DFT results

When ordered WSe$_{1.25}$Te$_{0.75}$ (space group No. 156) is calculated with rVV10, the shear modulus (VRH average) is 32.08 GPa, the Young's modulus (Voigt–Reuss–Hill average) is 78.53 GPa, the elastic stiffness coefficient c$_{11}$ is 155.1 GPa, the elastic stiffness coefficient c$_{12}$ is 31.90 GPa and the elastic stiffness coefficient c$_{13}$ is 14.13 GPa.

When MnZnTe$_{2}$ (space group No. 115) is calculated with B1WC, the net spin moment is 0.00 μB/atom.

We ran PBEsol+D3(BJ) on Sr$_{2}$Zn$_{4}$AlGaGe$_{2}$ (space group No. 38) (remark: doubtful: it includes the strain energy of another functional's geometry) and found that its enthalpy of formation is -0.38 eV/atom.

When Ca2N2F (space group C2/c) (+2% biaxial strain in the (001) plane, other dimensions held) is calculated with optB86b-vdW, the DOS within ~0.2 eV of E$_{F}$ is 0.297 states/eV per atom.

We ran SevenNet-0 (machine-learned potential) on pyrite-type MgO$_{2}$ (biaxially strained by -4.5% in the (001) plane, cell otherwise fixed) (remark: without LO-TO splitting) and found that its highest phonon wavenumber at q = 0 (without LO–TO splitting) is 707 1/cm.

We ran PET-OMat-S (machine-learned potential) on CaNi$_{3}$ZnAl (space group No. 10) (remark: without LO-TO splitting) and found that its highest phonon wavenumber at q = 0 (without LO–TO splitting) is 359 1/cm.

When CaInSeS (space group No. 160) is calculated with HSE06 hybrid DFT, the elastic-constant Debye temperature T$_{D}$ is 264.9 K.

When chalcopyrite AuInTe$_{2}$ is calculated with optB88-vdW, the frequency of the lowest Γ-point optical mode (negative values denote imaginary frequencies) is 11.47 1/cm.

When LaSc$_{2}$Ni (space group No. 123) is calculated with HSE06 hybrid DFT, the calculated electronic band gap is 0.00 eV.

When Si$_{2}$Se (space group No. 63) (at 2 GPa) is calculated with rVV10, the frequency of the lowest Γ-point optical mode (negative values denote imaginary frequencies) is 63.70 1/cm.

When TaW$_{2}$Mo (space group No. 44) is calculated with DFT (PBEsol), the compression modulus is 284 GPa.

We ran HSEsol on AlGe (space group No. 2) (remark: doubtful) and found that its calculated electronic band gap is 0.27 eV.